{"formula": "Sr2SnWO6", "sg": "P21, #4", "xc": "r2SCAN", "enthalpy of formation [eV per atom]": -2.60}
{"formula": "Sn2Sb2Te5", "sg": "P-3m1, #164", "xc": "r2SCAN+rVV10", "ρ [g/cc]": 6.30, "energy relative to the most stable decomposition products [meV per atom]": 17, "cohesive energy per atom [eV per atom]": 2.94, "D(EF) [per eV per atom]": 0.07}